{"compound": "ZrTi5", "space_group": "No. 15", "method": "r²SCAN", "shortest Ti–Ti bond length [angstrom]": 2.67, "Zr–Ti nearest-neighbor distance [angstrom]": 2.76}
{"compound": "TaNb", "space_group": "P21/m", "method": "r²SCAN", "Ta–Nb nearest-neighbor distance [angstrom]": 2.83}
{"compound": "Ag3PtBr2Cl6", "space_group": "No. 12", "method": "r²SCAN+rVV10", "Pt–Cl nearest-neighbor distance [angstrom]": 2.33, "Ag–Br nearest-neighbor distance [angstrom]": 2.63}
{"compound": "Ca2Ni3Ir", "space_group": "R-3m", "method": "r²SCAN", "shortest Ni–Ni bond length [angstrom]": 2.54, "Ni–Ir nearest-neighbor distance [angstrom]": 2.56, "Ca–Ir nearest-neighbor distance [angstrom]": 2.98}
{"compound": "Ca3Hf2ZrAs6", "space_group": "C2/m", "method": "r²SCAN", "Hf–As nearest-neighbor distance [angstrom]": 2.73, "Zr–As nearest-neighbor distance [angstrom]": 2.75, "Ca–As nearest-neighbor distance [angstrom]": 2.93}
{"compound": "Ra2UAmO6", "space_group": "C2/m", "method": "r²SCAN+U", "U–O nearest-neighbor distance [angstrom]": 2.15, "Am–O nearest-neighbor distance [angstrom]": 2.32, "Ra–O nearest-neighbor distance [angstrom]": 2.82}
{"compound": "Co2Pd2AsP", "space_group": "No. 99", "method": "r²SCAN", "Co–P nearest-neighbor distance [angstrom]": 2.19, "Co–As nearest-neighbor distance [angstrom]": 2.31, "Pd–P nearest-neighbor distance [angstrom]": 2.32, "Pd–As nearest-neighbor distance [angstrom]": 2.44}
{"compound": "YScAu2Ga2", "space_group": "No. 164", "method": "r²SCAN", "Au–Ga nearest-neighbor distance [angstrom]": 2.56, "Sc–Ga nearest-neighbor distance [angstrom]": 2.96, "Y–Au nearest-neighbor distance [angstrom]": 3.20}
{"compound": "Rb2LiInP2", "space_group": "Ibam", "method": "r²SCAN+rVV10", "In–P nearest-neighbor distance [angstrom]": 2.62, "Li–P nearest-neighbor distance [angstrom]": 2.72, "Rb–P nearest-neighbor distance [angstrom]": 3.41}
{"compound": "Ca8As3PI4", "space_group": "R-3m", "method": "r²SCAN+rVV10", "Ca–P nearest-neighbor distance [angstrom]": 2.86, "Ca–As nearest-neighbor distance [angstrom]": 2.89, "Ca–I nearest-neighbor distance [angstrom]": 3.37}
{"compound": "Fr2NaCdF6", "space_group": "No. 225", "method": "r²SCAN", "Cd–F nearest-neighbor distance [angstrom]": 2.16, "Na–F nearest-neighbor distance [angstrom]": 2.36, "Fr–F nearest-neighbor distance [angstrom]": 3.20}
{"compound": "Tl2HgUBr8", "space_group": "No. 10", "method": "r²SCAN+U", "Hg–Br nearest-neighbor distance [angstrom]": 2.46, "U–Br nearest-neighbor distance [angstrom]": 2.78, "Tl–Br nearest-neighbor distance [angstrom]": 3.19}
{"compound": "CaLaAuSe3", "space_group": "No. 11", "method": "r²SCAN+rVV10", "Au–Se nearest-neighbor distance [angstrom]": 2.65, "La–Se nearest-neighbor distance [angstrom]": 2.97, "Ca–Se nearest-neighbor distance [angstrom]": 3.00}
{"compound": "IrSi3P2", "space_group": "P1", "method": "r²SCAN", "Si–P nearest-neighbor distance [angstrom]": 2.25, "shortest Si–Si bond length [angstrom]": 2.29, "Ir–Si nearest-neighbor distance [angstrom]": 2.36}
{"compound": "MgPdPtAu", "space_group": "No. 47", "method": "r²SCAN", "Mg–Pd nearest-neighbor distance [angstrom]": 2.80, "Pt–Au nearest-neighbor distance [angstrom]": 2.80}
{"compound": "CuGaTiTe3", "space_group": "No. 11", "method": "r²SCAN+rVV10", "Cu–Te nearest-neighbor distance [angstrom]": 2.57, "Ti–Te nearest-neighbor distance [angstrom]": 2.69, "Ga–Te nearest-neighbor distance [angstrom]": 3.04}
{"compound": "C10H21NO3", "space_group": "No. 4", "method": "r²SCAN+rVV10", "H–O nearest-neighbor distance [angstrom]": 0.98, "C–H nearest-neighbor distance [angstrom]": 1.09, "O–N nearest-neighbor distance [angstrom]": 1.38}
{"compound": "TlIr(SO4)2", "space_group": "No. 147", "method": "r²SCAN", "S–O nearest-neighbor distance [angstrom]": 1.46, "Ir–O nearest-neighbor distance [angstrom]": 2.04, "Tl–O nearest-neighbor distance [angstrom]": 2.95}
{"compound": "TiP4O12", "space_group": "No. 15", "method": "r²SCAN", "P–O nearest-neighbor distance [angstrom]": 1.45, "Ti–O nearest-neighbor distance [angstrom]": 1.91}
{"compound": "Ni2AuGa2", "space_group": "No. 127", "method": "r²SCAN", "Ni–Ga nearest-neighbor distance [angstrom]": 2.43, "Ni–Au nearest-neighbor distance [angstrom]": 2.71}
{"compound": "Tl2PtI4", "space_group": "No. 123", "method": "r²SCAN+rVV10", "Pt–I nearest-neighbor distance [angstrom]": 2.62, "Tl–I nearest-neighbor distance [angstrom]": 3.57}
{"compound": "YBi2O4Te", "space_group": "P4/mmm", "method": "r²SCAN", "Bi–O nearest-neighbor distance [angstrom]": 2.22, "Y–O nearest-neighbor distance [angstrom]": 2.37, "Bi–Te nearest-neighbor distance [angstrom]": 3.76}
{"compound": "Ba2HI2F", "space_group": "No. 115", "method": "r²SCAN+rVV10", "Ba–F nearest-neighbor distance [angstrom]": 2.69, "Ba–H nearest-neighbor distance [angstrom]": 2.69, "H–I nearest-neighbor distance [angstrom]": 3.54}
{"compound": "Pd3Zn5", "space_group": "No. 65", "method": "r²SCAN", "Pd–Zn nearest-neighbor distance [angstrom]": 2.57}
{"compound": "LiNiBO3", "space_group": "No. 2", "method": "r²SCAN+U", "B–O nearest-neighbor distance [angstrom]": 1.37, "Li–O nearest-neighbor distance [angstrom]": 1.86, "Ni–O nearest-neighbor distance [angstrom]": 2.00}
{"compound": "Ag4PuF10", "space_group": "I4/m", "method": "r²SCAN+U", "Pu–F nearest-neighbor distance [angstrom]": 2.26, "Ag–F nearest-neighbor distance [angstrom]": 2.31}
{"compound": "KAcSn2Cl8", "space_group": "P-1", "method": "r²SCAN+rVV10", "Sn–Cl nearest-neighbor distance [angstrom]": 2.53, "Ac–Cl nearest-neighbor distance [angstrom]": 2.88, "K–Cl nearest-neighbor distance [angstrom]": 3.07}
{"compound": "Y5Al3", "space_group": "No. 193", "method": "r²SCAN", "Y–Al nearest-neighbor distance [angstrom]": 3.09}
{"compound": "CsSm2Ag3Te5", "space_group": "No. 63", "method": "r²SCAN+rVV10", "Ag–Te nearest-neighbor distance [angstrom]": 2.77, "Sm–Te nearest-neighbor distance [angstrom]": 3.10, "Cs–Te nearest-neighbor distance [angstrom]": 3.78}
{"compound": "MgIr3", "space_group": "No. 44", "method": "r²SCAN", "Mg–Ir nearest-neighbor distance [angstrom]": 2.65}
{"compound": "Rb2OsO2Br4", "space_group": "No. 139", "method": "r²SCAN+rVV10", "Os–O nearest-neighbor distance [angstrom]": 1.73, "Os–Br nearest-neighbor distance [angstrom]": 2.56, "Rb–Br nearest-neighbor distance [angstrom]": 3.49}
{"compound": "VOF2", "space_group": "P1", "method": "r²SCAN+U", "V–O nearest-neighbor distance [angstrom]": 1.63, "V–F nearest-neighbor distance [angstrom]": 1.88}